At the r2SCAN shifted to the HSE06 gap + SOC level, LiBiS2 in R-3m, no. 166 shows an ordinary refractive index at 589 nm of 4.12 and a refractive index at 589 nm for light polarized along c of 3.66.

According to DFT (r2SCAN), Zr2CuZn3 in Pmm2, no. 25 has a density of states at the Fermi energy of 0.71 per eV per atom.

According to r2SCAN+rVV10, Ni5Ga2Te4 in P-3m1, no. 164 has a real part of the dielectric function at 633 nm of -2.6 and an ε2 at 633 nm of 13.

At the DFT (r2SCAN) level, MgCu2Al5 in Immm, no. 71 shows an imaginary dielectric function ε2 (interband only) at 0.5 eV of 77, an imaginary dielectric function ε2 (interband only) at 0.75 eV of 86, an imaginary dielectric function ε2 (interband only) at 1 eV of 76, an imaginary dielectric function ε2 (interband only) at 1.25 eV of 62, an imaginary dielectric function ε2 (interband only) at 1.5 eV of 54 and an imaginary dielectric function ε2 (interband only) at 2 eV of 33.

According to DFT (r2SCAN), IrAl3 in P4_2/mnm, no. 136 has a density of states at the Fermi level with spin-orbit coupling of 0.06 per eV per atom and a SOC-corrected cohesive energy of 4.89 eV/atom.

At the DFT (r2SCAN) level, CuIrS2 in R-3m shows an electron effective mass mn* (density of states) of 1.3 mₑ, an effective conduction band density of states (300 K) of 3.7e+19 cm^-3, a ΔE to next CB of 1.86 eV, an effective mass of holes of 0.80 mₑ, a hole density-of-states effective mass of 3.1 mₑ and a 300 K effective density of valence-band states NV of 1.4e+20 cm^-3.

According to r2SCAN+rVV10, CuAuF5 in C2/c has an effective electron mass at 11° to the [101] direction of 7.4 mₑ, an effective mass of electrons along the crystallographic b axis of 8.2 mₑ and an effective electron mass at 13° to the [10−1] direction of 50 mₑ.

At the r2SCAN+rVV10 level, C6H6N6S in P2_1/c, no. 14 shows an effective mass of electrons of 4.70 mₑ.

According to r2SCAN+rVV10, Mn2SnS6 in C2/m, no. 12 has a hole eff. mass (3° from [10−1]) of 0.53 mₑ, a hole eff. mass (24° from [101]) of 2.7 mₑ and a hole mass along the b-axis of 2.8 mₑ.

At the DFT (r2SCAN) level, KCuHfSeS2 in Cmcm, no. 63 shows a computed Eg of 0.8 eV.

According to DFT (r2SCAN), Mn3Sc3Se8 in R-3m, no. 166 has an effective mass of electrons of 1.30 mₑ.

At the DFT (r2SCAN) level, BaIr2Zn5 in Immm, no. 71 shows a hyperbolic bandwidth of 0.00 eV and an average imaginary part of the interband relative permittivity (800–2500 nm) of 29.

At the GW (G0W0@r2SCAN) level, TiVO3 in R-3, no. 148 shows a computed Eg^dir of 1.12 eV, a computed band gap with SOC of 0.90 eV, a VBM quasiparticle weight Z of 0.59 and a QP weight at the CBM of 0.63.

At the DFT (r2SCAN) level, Ti3Al3C5 in P63/mmc (remark: metallic, and in good metals electrons carry most of the heat) shows a Pugh's ratio B/G of 1.31, a longitudinal speed of sound of 10.3 km s⁻¹, a sound velocity vT (shear mode) of 6.34 km s⁻¹, a Debye-averaged speed of sound of 7.00 km s⁻¹, a Debye temperature of 947 K and a κ_min of 2.6 W/m·K.

According to r2SCAN+rVV10 shifted to the HSE06 gap, C13H11BrO2 in P2_1, no. 4 has a static refractive index n(0) of 1.86, an electronic dielectric constant of 3.47, an index of refraction at 589 nm of 1.97, a long-wavelength birefringence of 0.545, a birefringence (λ = 589 nm) of 0.742 and a threshold energy for direct absorption of 1 per micrometer of 2.98 eV.

According to DFT (r2SCAN), Sc8CSe3S4 in R-3m, no. 166 has a Drude plasma energy ħΩ_p of 3.02 eV, a Fermi velocity vF (rms) of 3.71 ×10⁵ m/s, a resistivity–mean free path product (ρλ) of 22.0 ×10⁻¹⁶ Ω m², a lowest plasma frequency ωp of 2.96 eV, a max. plasma freq. of 3.12 eV and a ρλ product along the best axis of 20.7 ×10⁻¹⁶ Ω m².

According to DFT (r2SCAN), LaCuSiN in P4/nmm, no. 129 has a ħω_p (intraband, unscreened) of 4.38 eV, an unscreened plasma energy (minimum over polarisation directions) of 2.35 eV, a lowest plasmon energy of 13.54 eV, a solar absorptance αs (opaque) of 54 %, a light transmittance τv of a 10 nm layer of 46 % and a hyperbolic bandwidth of 0.48 eV.

At the r2SCAN+rVV10 level, LaRhBi2 in I4/mmm shows a ρ × λ (worst axis) of 37.1 ×10⁻¹⁶ Ω m² and a transport spin polarisation of 18 %.

At the r2SCAN+U shifted to the HSE06 gap level, CuCoPdO4 in Imma shows a n (E ∥ a, λ = 589 nm) of 3.39, a refractive index n along [010] at λ = 589 nm of 3.99 and a refractive index at 589 nm for light polarized along c of 4.03.

According to r2SCAN+U, Mg2FeV3O11 in P-1, no. 2 has a bulk modulus K of 125 GPa.

According to DFT (r2SCAN), Y2PSe in R-3m, no. 166 has an average Bader volume per Y atom of 15.5 Å³, an average Bader volume per P atom of 30.6 Å³ and an average Bader volume per Se atom of 32.2 Å³.

At the DFT (r2SCAN) level, MoSn2 in P6_222, no. 180 shows a shear modulus of 76.0 GPa, an E of 190 GPa, a ν of 0.25, a crystal density of 8.86 g cm⁻³, an incompressibility K of 126 GPa and a universal anisotropy factor AU of 0.01.

At the r2SCAN+U level, CuCo2O4 in I4_1/amd, no. 141 shows a 300 K effective density of valence-band states NV of 6e+20 cm^-3, a valence-band separation Ev1 − Ev2 within the VBM spin channel of 0.00 eV and a depth of the opposite-spin valence-band top below the VBM of 0.29 eV.

According to DFT (r2SCAN), ordered Mg2.75Zn2.25Ag in Cmmm, no. 65 has an Ag-4d N(EF) per eV per Ag atom of 0.024 and a Zn-3d N(EF) per eV per Zn atom of 0.004.